Simulation summary

Q: What does PBEsol+D3(BJ) give for AlAsGaSb (space group Pmm2) (remark: doubtful: it includes the strain energy of another functional's geometry)?
A: The ΔEf is -0.13 eV atom⁻¹.

Q: What does SevenNet-0 (machine-learned potential) give for CsLaNbO6Ti (space group F-43m)?
A: The ΔEf is -2.71 eV atom⁻¹.

Q: What does PBEsol give for HgMg3O4 (space group Cm)?
A: The ΔEf is -2.06 eV atom⁻¹.

Q: What does SevenNet-0 (machine-learned potential) give for AlPS4 (space group I222) (remark: doubtful: it includes the strain energy of another functional's geometry)?
A: The ΔEf is -0.58 eV atom⁻¹.

As measured, CdO3Si (monoclinic, P21/c) has a formation enthalpy of -2.465 eV/atom (298 K).
Task: estimate the SevenNet-l3i5 (machine-learned potential) result for CdO3Si (space group Pmn21).
Answer: ΔEf -1.86 eV atom⁻¹

Task: estimate the MACE-MPA-0 (machine-learned potential) result for C2InNb (space group P3m1) (P3m1 order with 12% unlike pairs).
Answer: ΔEf 0.55 eV atom⁻¹

Task: estimate the SevenNet-0 (machine-learned potential) result for Sb2Os2O7 (space group Fd-3m).
Answer: ΔEf -1.05 eV atom⁻¹

Task: estimate the vdW-DF-cx result for AuInSn2 (space group P-3m1).
Answer: ΔEf -0.04 eV atom⁻¹

Task: estimate the LDA result for MgTi (space group R-3m).
Answer: ΔEf 0.20 eV atom⁻¹

Task: estimate the PBEsol result for C4MoSi2W (space group P3m1) (P3m1 order with 30% unlike pairs).
Answer: ΔEf 0.26 eV atom⁻¹

Task: estimate the PBEsol result for AlCoCu (space group F-43m).
Answer: ΔEf 0.23 eV atom⁻¹

Q: What does PBEsol give for HfO3Se5Ti3 (space group Pmm2)?
A: The ΔEf is -1.72 eV atom⁻¹.

Q: What does PBE give for NiW2 (space group Fm-3m)?
A: The ΔEf is 0.80 eV atom⁻¹.

Q: What does PBEsol give for NaInFe4O8 (space group F-43m) (remark: not the ground state)?
A: The ΔEf is -1.26 eV atom⁻¹.

Task: estimate the LDA result for CdPbTe2 (space group Cm) (remark: doubtful).
Answer: ΔEf -0.18 eV atom⁻¹

Q: What does MACE-MPA-0 (machine-learned potential) give for Hf2NiSi4Ta (space group Pm)?
A: The ΔEf is -0.54 eV atom⁻¹.

Q: What does MACE-MPA-0 (machine-learned potential) give for LaMnSi2 (space group P4/mmm)?
A: The ΔEf is -0.26 eV atom⁻¹.

Q: What does PBEsol give for NbW7 (space group P-4m2)?
A: The ΔEf is 0.07 eV atom⁻¹.

Q: What does PBEsol give for AuCuIn8 (space group C222)?
A: The ΔEf is -0.03 eV atom⁻¹.

Task: estimate the PBE result for Cd2HfZrO6 (space group P4/mmm) (remark: doubtful: it includes the strain energy of another functional's geometry).
Answer: ΔEf -2.33 eV atom⁻¹

Q: What does AM05 give for BrI2PbTl (space group P21/m) (remark: doubtful: it includes the strain energy of another functional's geometry)?
A: The ΔEf is -0.70 eV atom⁻¹.

Q: What does revPBE give for BaMoO8Sr2Ti (space group R3m) (remark: doubtful: it includes the strain energy of another functional's geometry)?
A: The ΔEf is -2.60 eV atom⁻¹.

Q: What does LDA give for C2HfZr (space group R-3m) (remark: doubtful: it includes the strain energy of another functional's geometry)?
A: The ΔEf is -0.96 eV atom⁻¹.

Task: estimate the PBEsol result for GeIr2Si (space group P21/m).
Answer: ΔEf -0.54 eV atom⁻¹

Task: estimate the WC result for B2CoFe (space group P21/m).
Answer: ΔEf -0.40 eV atom⁻¹

Q: What does r²SCAN+D3(BJ) give for InSi (space group Fm-3m) (remark: doubtful: it includes the strain energy of another functional's geometry)?
A: The ΔEf is 0.43 eV atom⁻¹.

Q: What does SevenNet-0 (machine-learned potential) give for Co5Fe4Pd (space group Cmmm) (remark: doubtful: it relaxed to a cell whose proportions differ from the given one's by over 8%)?
A: The ΔEf is 0.03 eV atom⁻¹.

Task: estimate the WC result for post-perovskite CoF3Na (remark: doubtful: it includes the strain energy of another functional's geometry).
Answer: ΔEf -2.06 eV atom⁻¹

Task: estimate the PBE result for HgTe4Zn3 (space group P3m1).
Answer: ΔEf -0.37 eV atom⁻¹

Q: What does SevenNet-l3i5 (machine-learned potential) give for O6Pb2SbTa (space group Fm-3m)?
A: The ΔEf is -1.62 eV atom⁻¹.

Task: estimate the PBE result for Ba2FeNiO6 (space group P4/mmm).
Answer: ΔEf -1.65 eV atom⁻¹

Task: estimate the PW91 result for Hg2S2SeZn (space group P3m1).
Answer: ΔEf -0.35 eV atom⁻¹